DFT results

Calculations on the (101) surface of USbTe [P4/nmm] (ending in Te over Sb) with r2SCAN+rVV10 yield a site-projected magnetic moment of the outermost U atoms of 2.71 μB. Calculations on Hf on Zr's site next to N on O's site in monoclinic ZrO2 [P21/c] with PBE0 yield an Eb (positive if bound) for Hf_Zr^0 + N_O^4+ → (Hf_Zr–N_O)^4+ of 0.01 eV, an Eb (positive if bound) for Hf_Zr^0 + N_O^2+ → (Hf_Zr–N_O)^2+ of 0.04 eV and an Eb (positive if bound) for Hf_Zr^0 + N_O^- → (Hf_Zr–N_O)^- of 0.00 eV. With r2SCAN+U, we obtain for a random alloy of Fe0.5Ga1.5O3 [#167] a mixing enthalpy ΔH_mix of 15.0 meV per atom, an alloy interaction parameter of 0.200 eV per shared site, a density of 6.12 g/cc and a relative volume of mixing ΔV_mix/V_Vegard of 0.3 %. With r2SCAN, we obtain for orthorhombic perovskite TbRhO3(010) surface (outermost layer half a layer of Rh, subsurface O) (remark: 4f levels left out) an ESS − EV (filled surface states) of 0.11 eV, a depth of empty surface states below the conduction band minimum of 0.32 eV and a directionally averaged tensile surface stress of 0.5 N/m. With r2SCAN+rVV10, we obtain for BiSb2Te4(10-11) surface [#166] (outermost layer Sb, subsurface Te) a directionally averaged tensile surface stress of 0.6 N/m. With r2SCAN, we obtain for Ca4Ta2O9(10-3) surface [#14] (outermost layer Ca2Ta2O5, subsurface O) an ESS − EV (filled surface states) of 0.54 eV and a directionally averaged tensile surface stress of 0.1 N/m. Calculations on diffusion of interstitial Sn in monoclinic HfO2 (q=0) with r2SCAN (remark: this method missed its lab check) yield an E_mig for diffusion along [1 0 1] of 2.16 eV. With r2SCAN, we obtain for the (010) surface of La5Rh4 [Pnma] (ending in Rh over La) a γ_surf of 0.89 J/m². With r2SCAN, we obtain for cubic double perovskite Sr2GaSbO6(110) surface (outermost layer half a layer of O, subsurface Sr2GaSbO2, from the bulk band edges) a conduction band minimum below the vacuum level of 5.16 eV. With r2SCAN, we obtain for BaNd2CoS5(101) surface [#140] (outermost layer half a layer of S, subsurface Nd) (remark: 4f levels left out) an ESS − EV (filled surface states) of 0.32 eV and a directionally averaged tensile surface stress of 0.3 N/m. With HSE06, we obtain for N at the O position in rutile SnO2 [#136] (remark: N_O(+4) may not be converged; the host may rearrange around N_O(+4)) a metastable (4+/3+) level relative to the valence band maximum of 1.03 eV and a metastable (4+/3+) level's depth below the conduction band minimum of 1.81 eV. With r2SCAN with HSE06 band edges, we obtain for F at the S position in Cu2ZnSiTeS3 [#8] (on the 2a site, fractional coordinates 0.86, 0, 0.71) a (+/−) level relative to the valence band maximum of 1.14 eV and a (+/−) level's depth below the conduction band minimum of 0.70 eV. Calculations on Na at the W position in 2H-WS2 [#194] with DD-RSH-CAM yield a ZPL position for hole capture by a center of charge -2 of 1.06 eV, a Franck-Condon shift dFC for capture of a hole by a center of charge -2 of 0.04 eV, a peak photon energy emitted if hole capture by the -2 charge state is radiative of 1.02 eV and a full width at half maximum of the emission band at room temperature for hole capture at charge -2 of 0.11 eV. With r2SCAN, we obtain for the (110) surface of PrSiP3 [Pna21] (ending in Pr over P, Pr, SiP, SiP2, P, Si, 4 P, P and PrP2) a γ_surf of 0.67 J/m². With r2SCAN with HSE06 band edges, we obtain for F on O's site in LaGeBO5 [P31] (site 3a at 0.55 0.39 0.66, in the growth that favours it most) a ΔHf (EF = E_VBM + Eg/2) of 0.95 eV. With r2SCAN+rVV10 with HSE06 band edges, we obtain for a missing As atom in HgGa4As4Se [#160] (lattice site 3a (0 0 0.05), growth environment most favourable for its incorporation) (remark: further charges may be stable) a ΔHf (EF = E_VBM + Eg/2) of 2.25 eV.